Crystal	Space group	Case	Functional	Remark	Result
RhNi7	Fm-3m	-1.6% biaxial strain in the (001) plane	PET-OMat-S (machine-learned potential)	-	strain-induced change in total energy 4.955 meV atom⁻¹; average in-plane stress (tensile positive) -4.564 GPa
monoclinic BaIn2O4	#11	under biaxial strain of +1.6% in the (100) plane	DFT (PBEsol)	doubtful	directionally averaged hole effective mass (harmonic mean) 1.807 mₑ
tetragonal Li2MgCdBi2	#115	-	PBEsol+D3(BJ)	-	V/N 24.6 Å^3/atom
Pt2NiCu9	Cmmm	+4.5% biaxial strain in the (001) plane, other dimensions held	HSE06 hybrid DFT	-	calculated band gap 0.00 eV
monoclinic Li3MgRu4Zn4	#8	-	r2SCAN meta-GGA	-	heat of formation 0.02 eV per atom
tetragonal Ni2AgSn2	#141	-	DFT (PBE)	-	magnetization M 0.00 μB per atom
delta′-Ti2N	-	under biaxial strain of +2.25% in the (110) plane	r2SCAN meta-GGA	-	εzz (z normal to the (110) plane) -1.767 %
IrCu	Pm-3m	-	revTPSS	-	electronic density of states near the Fermi level (within about 0.2 eV) 1.245 states/eV per atom; ⟨vF⟩ 3.681 10⁵ m/s; degree of spin polarisation around EF -6.37 %; maximum local spin moment 0.621 Bohr magnetons
trigonal CsKTeSe	#156	uniaxial strain ε = +2.4% along [11-20]	DFT-LDA	doubtful: it relaxed to a cell whose proportions differ from the given one's by over 8%	V/N 39.4 Å^3/atom
tetragonal RbCd2Zn2As3	#115	-	r2SCAN meta-GGA	-	heat of formation -0.33 eV per atom
tetragonal La2Bi	#139	-	r2SCAN meta-GGA	-	heat of formation -0.92 eV per atom
tetragonal MnPd6In	#123	-	SevenNet-0 (machine-learned potential)	-	V/N 15.9 Å^3/atom
tetragonal MnCo2Al5	#139	-	PBEsol+SOC	-	electronic density of states near the Fermi level (within about 0.2 eV) 0.424 states/eV per atom; maximum local spin moment 2.117 Bohr magnetons; maximum absolute local orbital moment 0.011 Bohr magnetons
In4HgS3	P2/c	-	DFT (PBEsol)	-	V/N 22.9 Å^3/atom
trigonal Na2TeF6	#149	-	HSE06 hybrid DFT	-	strong optical absorption onset E_onset at 10 μm⁻¹ 5.158 eV; 589 nm reflectivity 5.004 %; index of refraction at 589 nm 1.576; extinction coefficient κ (λ = 589 nm) 0.000; index of refraction at 193 nm 2.102; extinction coefficient κ (λ = 193 nm) 1.082
cubic LaAuO3	#221	-	vdW-DF-cx	-	lowest optical-branch frequency at the BZ center (negative for an imaginary mode) -135.8 cm-1